Calculated properties

| compound | symmetry | theory | result |
|---|---|---|---|
| Cs3 La3 Pu1 Te8 | R-3m | r2SCAN+rVV10 | shortest Pu–Te bond length 3.09 Å; shortest La–Te bond length 3.22 Å; shortest Cs–Te bond length 3.81 Å |
| LBO (LiB3O5) | Pna21 | r2SCAN | shortest B–O bond length 1.35 Å; shortest Li–O bond length 1.99 Å |
| O1 P1 Pu1 | Cmcm | r2SCAN | closest P–P contact distance 2.23 Å; shortest Pu–O bond length 2.30 Å |
| Au1 Ca3 Ga2 | Cmmm | r2SCAN | shortest Ca–Au bond length 3.09 Å; shortest Ca–Ga bond length 3.12 Å |
| Nb2 O15 P4 | P-1 | r2SCAN | shortest P–O bond length 1.47 Å; shortest Nb–O bond length 1.69 Å |
| Ti2IBr3 | Pmn21 | r2SCAN+U+rVV10 | shortest Ti–Br bond length 2.72 Å; shortest Ti–I bond length 2.90 Å |
| Ca1 Gd1 Pt2 | P4/mmm | r2SCAN | shortest Gd–Pt bond length 2.97 Å; shortest Ca–Pt bond length 3.10 Å |
| Cl6 Cs1 Li1 Ti1 | P312 | r2SCAN+rVV10 | shortest Ti–Cl bond length 2.35 Å; shortest Li–Cl bond length 2.52 Å; shortest Cs–Cl bond length 3.42 Å |
| CaMgRh | P-62m | r2SCAN | shortest Mg–Rh bond length 2.75 Å; shortest Ca–Rh bond length 2.98 Å |
| Ca2 Cu1 O8 P2 | C2/m | r2SCAN+U | shortest P–O bond length 1.52 Å; shortest Cu–O bond length 1.93 Å; shortest Ca–O bond length 2.33 Å |
| Pt2 Si2 Tb1 | I4/mmm | r2SCAN | closest Si–Si contact distance 2.33 Å; shortest Pt–Si bond length 2.45 Å; shortest Tb–Si bond length 3.17 Å |
| BaYbZn2Sn2 | P-3m1 | r2SCAN | shortest Zn–Sn bond length 2.73 Å; shortest Yb–Zn bond length 3.06 Å; shortest Ba–Sn bond length 3.61 Å |
| Mg1 Si3 Sr2 Zn4 | P-4m2 | r2SCAN | shortest Zn–Si bond length 2.47 Å; shortest Mg–Zn bond length 2.64 Å; shortest Sr–Si bond length 3.22 Å |
| Ir8 Rh2 V1 | C2/m | r2SCAN | closest Ir–Ir contact distance 2.64 Å; shortest V–Ir bond length 2.67 Å; shortest Rh–Ir bond length 2.70 Å |
| Rh1 Sn1 Te4 | C2/m | r2SCAN+rVV10 | shortest Rh–Te bond length 2.66 Å; shortest Sn–Te bond length 2.91 Å |
| Mn1 Sb1 Se3 | Pnma | r2SCAN+rVV10 | shortest Mn–Se bond length 2.49 Å; shortest Sb–Se bond length 2.66 Å |
| La5YSn3 | P63/mcm | r2SCAN | shortest La–Sn bond length 3.25 Å; closest La–La contact distance 3.44 Å; closest Y–Y contact distance 3.44 Å |
| Br2 Cl2 Rb6 Se1 | C2/m | r2SCAN+rVV10 | shortest Rb–Cl bond length 3.23 Å; shortest Rb–Se bond length 3.23 Å; shortest Rb–Br bond length 3.44 Å |
| Na3CuCl6 | R-3m | r2SCAN+rVV10 | shortest Cu–Cl bond length 2.36 Å; shortest Na–Cl bond length 2.77 Å |
| F8 Hg2 Rb1 Zn1 | P-1 | r2SCAN | shortest Zn–F bond length 1.91 Å; shortest Hg–F bond length 2.06 Å; shortest Rb–F bond length 2.69 Å |
| As4 Hf1 Ni2 Pd2 Zr2 | Pm | r2SCAN | shortest Ni–As bond length 2.37 Å; shortest Pd–As bond length 2.47 Å; shortest Zr–As bond length 2.61 Å; shortest Hf–As bond length 2.76 Å |
| In1 Sr12 Zn6 | Im-3 | r2SCAN | closest Zn–Zn contact distance 2.53 Å; shortest Sr–Zn bond length 3.24 Å; shortest Sr–In bond length 3.90 Å |
| Ir4 Sc3 Zn1 | R-3m | r2SCAN | shortest Sc–Ir bond length 2.65 Å; shortest Ir–Zn bond length 2.72 Å |
| Ag1 P1 Ru1 Sr1 | P4/nmm | r2SCAN | shortest Ru–P bond length 2.32 Å; closest Ag–Ag contact distance 2.83 Å; shortest Sr–P bond length 3.22 Å |